[time-dependent r2SCAN] MnBaTe₂ [Pnma, No. 62]: main peak position of the TDDFT energy-loss function = 13.4 eV
[r2SCAN+rVV10] ZnCdHg₂S₄ [I4̄, No. 82]: cell volume per atom = 23.7 Å³/atom
[strained cells' levels (r2SCAN, without spin-orbit coupling)] ZnMg₃Te₄ [P4̄3m, No. 215]: hole deformation potential = 1.2 eV
[DFT (r2SCAN)] Sc₅Se₂ [C2/c, No. 15]: formation enthalpy = -0.97 eV per atom
[Ziman's formula (on r2SCAN's electron-phonon coupling, with PBEsol's spin-orbit correction)] Zr₃HfC₄ [Pm3̄m, No. 221]: relative increase in electron-phonon resistivity with temperature at 300 K in r²SCAN (spin-orbit correction included, if any) = 0.507 % per K
[r2SCAN, for the best-conducting or the mean polarisation] Y₅CSe₄ [I4/m, No. 87]: E_pl of the lowest plasmon mode (best-conducting or average polarization) = 1.90 eV
[Boltzmann equation in r2SCAN] gahnite (Al₂ZnO₄): r2SCAN BTE coherent share of κ_lat at 300 K = 3.00 %, lattice thermal conductivity anisotropy ratio κ_max/κ_min at 300 K (BTE, r2SCAN) = 1.00, r2SCAN BTE phonon thermal conductivity κ_ph in the direction of poorest heat conduction at 300 K = 29.16 W/mK, mean ratio of phonon line width to phonon frequency at 300 K (DFT-BTE, r2SCAN) = 0.80 %, lattice thermal conductivity (κ_xx + κ_yy + κ_zz)/3 at 300 K (r2SCAN, BTE) = 29.16 W/mK, average lattice thermal conductivity at 300 K for a grain size of 20 nm (r2SCAN) = 8.6 W/mK [measured: thermal conductivity 27.3 W/(m K) (ceramic, 97.0% dense, xenon flash)]
[DFT (r2SCAN)] Mo₄W₂Nb₃ [P3̄m1, No. 164], (101̄6) face: surface energy = 3.20 J/m²
[HSEsol] Mo₂Ba₃O₉ [C2/c, No. 15]: cell volume per atom = 13.8 Å³/atom
[r2SCAN+rVV10] Bi₄Sr₁₀O₃ [I4/mmm, No. 139]: shear modulus = 22 GPa, Young's modulus E = 55 GPa
[Boltzmann equation in the hybrid HSE06] ZnMgS₂ [P4̄m2, No. 115], temperature: 300: orientationally averaged κ_ph at T = 300 K from the BTE with HSE06 force constants = 17.45 W/mK, lowest directional lattice thermal conductivity at 300 K from the Boltzmann transport equation with HSE06 = 14.93 W/mK, highest-to-lowest directional ratio of lattice thermal conductivity κ_l at 300 K obtained by solving the BTE with HSE06 = 1.25, mean ratio of phonon linewidth to phonon frequency at 300 K from the Boltzmann equation with HSE06 force constants = 0.90 %, off-diagonal fraction κ_OD/κ_L at 300 K from phonon Boltzmann transport at the HSE06 level = 1.00 %
[Boltzmann equation in r2SCAN+U] TaCuO₃ [C2/m, No. 12]: coherence fraction κ_C/κ_L at 300 K (r2SCAN+U, BTE) = 10.38 %, ratio of κ_ph along the most conductive direction to that along the least conductive (300 K, Boltzmann equation, r²SCAN+U) = 2.82, lowest directional κ_L at 300 K (r2SCAN+U, phonon BTE) = 1.81 W/mK, mean fractional linewidth ⟨Γ/ω⟩ at T = 300 K from the r2SCAN+U phonon Boltzmann equation = 2.95 %, isotropically averaged lattice contribution to the thermal conductivity at 300 K (DFT+U, r2SCAN functional) = 3.10 W/mK